Q: What does hybrid DFT (HSE06) give for an O vacancy holding one H (charge 0; as H on metal; the missing O was bonded to 3 Ga; nearest metals Ga at 1.6 Å, Ga at 1.8 Å, Ga at 2.0 Å, Ga at 3.5 Å and Ga at 3.5 Å) in a-Ga-Zn-O (cation ratio Ga:Zn = 5:1) (remark: not checked against measurements; a learned potential made the glass; the structure isn't a minimum in HSE06)?
A: The energy with respect to the mean of the two adjacent charge states (positive means this state is never stable) is 0.80 eV.